Rb2CmO3 in C2/m
functional: r2SCAN meta-GGA
atomic volume: 19 Å^3/atom

KNp3O9 in P1
functional: r²SCAN+U
atomic volume: 18 Å^3/atom

YHfAs2 in R-3m
functional: r2SCAN meta-GGA
N(EF) with SOC: 0.39 per eV per atom

AgH3F4 in R-3c
functional: r2SCAN meta-GGA
electron DOS effective mass: 0.57 m_e
effective conduction band density of states (300 K): 1.1e+19 cm^-3
spacing of the two lowest CBs: 3.44 eV
valence-band hole effective mass: 5.7 m_e
density-of-states mass md* for holes: 19 m_e
valence-band effective DOS at 300 K: 2.1e+21 cm^-3